crystal; symmetry; case; method; remark; result
tetragonal Sc₄CNO₂; I4/mmm; neutral carbon vacancy defect, supercell of 40 atoms; r²SCAN-L; -; density of states within about 0.4 eV of the Fermi energy 0.230 states/eV per atom
Ca2AuCuP2; P-6m2; -; DFT-r2SCAN; -; "lattice parameter along the a axis 4.152 Å; c-axis lattice parameter 7.915 Å"
trigonal Mg₂Ti₄CN; P3̄m1; phosphorus substitutional on carbon, 1 of 4 replaced; OFR2; doubtful: it includes the strain energy of another functional's geometry; ΔE_sub 0.94 eV
SrZn3Ga9; P-1; neutral H interstitial, 26-atom cell; DFT-r2SCAN; -; largest host-atom relaxation distance 0.257 Å
tetragonal MnCo₄Ni₄; I4/mmm; -; PET-OMat-S (machine-learned potential); -; "c44 126.7 GPa; Poisson's ratio ν_H in the Hill approximation 0.274; isotropic aggregate V_P 5.652 km/s; polycrystalline transverse sound velocity 3.155 km/s; elastic Debye temperature θ_D 469.8 K"
trigonal Y₂Pt₃PdGa₂; P3m1; neutral yttrium-on-platinum antisite defect (next to 3 Ga, 1 Pd, 3 Pt and 4 Y), 32-atom supercell, referenced to the pure elements; PET-MAD-S 1.6 (machine-learned potential); -; E_form 2.46 eV
Sr2Rh4Sn3Bi; P-4m2; -; SOGGA; -; density of states within about 0.4 eV of the Fermi energy 0.610 states/eV per atom
HfZrS4; Cm; -; rev-vdW-DF2; -; heat of formation -1.71 eV/atom
(010) monoclinic Ga₄AlP₃Sb₂ surface; Cm; t_film = 6.1 Å; HSEsol+SOC; -; E_vac − E_CBM 4.77 eV
(100) orthorhombic Cs₂SnBrI₃ surface; Immm; t_film = 14.4 Å; DFT (LDA); -; E_vac − E_CBM 3.52 eV
rhombohedral ZrTiSnS₆; R3; -; rVV10; -; heat of formation -1.15 eV/atom
monoclinic CaAl₂O₄; P2₁/m; lead substitutional on aluminum (site 1 of 2), 1 of 8 replaced; AM05; -; "total spin moment m_s of the cell 0.951 Bohr magnetons; max. atomic spin moment m_s 0.229 Bohr magnetons"
monoclinic NiCuS₄; C2/c; two-dimensional (2D) nanosheet, 2L; r²SCAN+rVV10; -; cleaving energy 0.31 J m⁻²
(110) monoclinic Ba₃Ga₂Si₄ surface; C2/m; t_film = 7.9 Å; DFT (LDA); -; work function Φ 3.38 eV
TiCo; Cmcm; (001) surface, 4.0 Å film; DFT-r2SCAN; -; work function Φ 4.08 eV
trigonal Pd₃Ni₃GeSi₂; P31m; cobalt substitutional on silicon, 1 of 6 replaced; DFT-PBEsol; -; "lattice parameter along the a axis 6.130 Å; c-axis lattice parameter 3.495 Å; doped-site bond distance d_avg, averaged over the 9 nearest neighbours 2.518 Å; per-atom volume change ΔV/V_0 0.190 %"